Within r2SCAN meta-GGA, monoclinic Ba2GeO4 in #14 is found to have an electron density-of-states effective mass of 0.45 m0, an effective density of states in the conduction band at 300 K of 7.6e+18 cm⁻³, an E_CB2 − E_CB1 of 0.98 eV, a hole effective mass m_h* of 15 m0, an effective hole mass for density of states calculations of 9.3 m0 and an effective density of states for holes at T = 300 K of 7.1e+20 cm⁻³. Cs2KPuBr5 in Cmc21 was studied in r2SCAN+U, where its depth of the other spin channel's band edge below the valence band maximum equals 3.89 eV and its energy of the other spin channel's band edge above the conduction band minimum equals 0.32 eV. tetragonal Ti3Mn2Pd in #123 was studied in r2SCAN meta-GGA, where its ε_2^inter(3 eV) equals 25 and its ε_2^inter(5 eV) equals 11. Within r2SCAN meta-GGA, rhombohedral Ca3NiCu8 in #166 is found to have a mean net atomic charge of Ca from Bader analysis of 1.32 e, a mean net atomic charge of Ni from Bader analysis of -0.71 e and a mean net atomic charge of Cu from Bader analysis of -0.41 e. Within r2SCAN meta-GGA, tetragonal HfPd9Al2 in #123 is found to have an optical reflectivity R at 450 nm of 64 %, an optical reflectivity R at 550 nm of 60 %, an optical reflectivity R at 633 nm of 57 % and an optical reflectivity R at 650 nm of 57 %. Within r2SCAN meta-GGA, ZrPtSi2 in Cmcm is found to have an average imaginary part of the interband relative permittivity (800–2500 nm) of 37. Within r2SCAN meta-GGA, orthorhombic SrIrSi2 in #63 is found to have a hyperbolic bandwidth of 0.00 eV and an average imaginary part of the interband relative permittivity (800–2500 nm) of 24. rhombohedral Sc3VRu4 in #166 was studied in r2SCAN meta-GGA, where its shear modulus G equals 80.2 GPa, its tensile modulus equals 209 GPa, its lateral contraction ratio ν equals 0.30, its mass density equals 7.93 g/cm^3, its bulk modulus B equals 178 GPa and its universal anisotropy equals 0.39.